Task: estimate the VASP (PBE) result for Sn impurity in strained Si(001) under Br (ε = +4%, Δμ_Br = −0.7 eV).
Answer: surface energy γ 0.950 J/m^2, clearing potential Δμ_clear -0.990 eV, average surface stress f -0.0479 N/m and distance to the nearest phase boundary 0.22 eV

Q: What does VASP (PBE) give for Ge impurity in strained Si(001) under I (ε = +1%, Δμ_I = −0.5 eV)?
A: The surface energy γ is 0.817 J/m^2, the clearing potential Δμ_clear is -0.989 eV, the average surface stress f is -0.616 N/m, the distance to the nearest phase boundary is 0.33 eV and the E_seg is -0.0492 eV.